First-principles data

As5P3 (P3m1) | vdW-DF-cx (remark: doubtful: it relaxed to a cell whose proportions differ from the given one's by over 8%) | volume: 22.4 Å³ per atom